Formula	System	Functional	Density of electronic states g(E) within roughly 0.2 eV on either side of the Fermi level [states/eV per atom]	E(ε) − E(0) [meV atom⁻¹]	Average in-plane stress (tensile positive) [N/m]
Nb2CO2	sheet, biaxial in-plane strain ε = -2%	r2SCAN	0.196	17.95	-8.639